Simulation summary

hybrid DFT (HSE06) gives germanium-site gallium in GeSi₅ in Pmn2₁ (1 in 4) a calculated widest gap near the Fermi level of 0.617 eV and a calculated gap between filled and empty levels of 0.000 eV.
DFT (r2SCAN) predicts that Cu₂Bi₂HfO₄Se₂ in I4/mmm has a lattice constant a of 3.752 Å, a lattice constant c of 23.88 Å, a density of 9.341 g/cm³, a mean distance to the nearest neighbour of 2.343 Å and a mean distance from Se to its 4 nearest neighbours of 2.494 Å.
PBEsol+DMFT gives oxygen-site nitrogen (site 2 of 6) in MoW₂O₈ in Amm2 (12.5% N) a largest lasting moment of a d shell in the paramagnet of 0.169 μB and a largest instantaneous moment of a d shell of 1.595 μB.
PBEsol+D3 predicts that gallium-site tin in Be₂CuGaS₄ in I4̄2m (1 in 4) has a calculated widest gap near the Fermi level of 0.808 eV and a calculated gap between filled and empty levels of 0.000 eV.